First-principles data

r²SCAN+rVV10 run on rhombohedral SrMo2N3 in R3m, (10-14) face finished: E_surf = 1.25 J m⁻²